{"compound": "BaSrAuP", "space_group": "F-43m", "method": "PBEsol", "volume [Å³/atom]": 27.3}
{"compound": "CsNaOsO4", "space_group": "I-4", "method": "optPBE-vdW", "volume [Å³/atom]": 23.7}
{"compound": "Cs2Rb2CdP2", "space_group": "R-3m", "method": "PBEsol", "volume [Å³/atom]": 41.4}
{"compound": "Ta2Au3", "space_group": "Fmmm", "method": "PET-OMAD-S (machine-learned potential)", "maximum zone-centre phonon frequency ω_max of the modelled cell [cm⁻¹]": 160.4}